Computed values

The band of the Si-I stretch of I bonded to Si (mixed with the skeletal bend at SiH2 bonded to I and O; one mode per cell) at the reacting site after the step O-H* + SiH2I2 → O-SiH2I* + HI on amorphous SiO2 with 4.1 OH/nm² (1.5 nm² cell) was studied in r2SCAN+rVV10 (remark: one small patch, and a learned potential made the glass; the product may have lower forms), where its mean length of the stretching bonds equals 2.461 Å and its Cartesian force constant between the bond's two atoms (along the bond) equals 8.5 eV/Å².
The band of the antisymmetric C-H stretch of CH3 bonded to N (mixed with the antisymmetric C-H stretch of CH3 bonded to C; the higher in wavenumber of 2 such; 6 modes per cell) at the reacting site after the step Hf(NEtMe)4 → Hf(NEtMe)3* + NEtMe* on clean (100) face of silicon with p(2×2)-ordered buckled dimers (1.2 nm² cell) was studied in r2SCAN+rVV10 (remark: the product may have lower forms), where its mean length of the stretching bonds equals 1.095 Å, its Cartesian force constant between the bond's two atoms (along the bond) equals 29.1 eV/Å² and its share of the named motion in the band equals 79 %.